1. rhombohedral Mn₂Te₃ (R3̄c), +0.8% (0001) biaxial strain: DFT (PBEsol) density of states within about 0.2 eV of the Fermi level 0.739 states/eV per atom, largest spin moment on one atom 2.850 μB, energy relative to the unstrained cell 0.630 meV/atom, mean in-plane stress, positive in tension 0.596 GPa
2. rhombohedral ordered Sn₀.₃₇₅Si₀.₁₂₅Ge₀.₅ (R3), +2% (0001) biaxial strain: revTPSS density of states within about 0.2 eV of the Fermi level 0.338 states/eV per atom
3. CaHgBi (F-43m): r2SCAN meta-GGA density of states within about 0.2 eV of the Fermi level 0.650 states/eV per atom, mean Fermi velocity 4.804 10⁵ m/s
4. cubic ordered Mg₀.₅Cd₀.₅ (Pm3̄m): AM05 density of states within about 0.2 eV of the Fermi level 0.343 states/eV per atom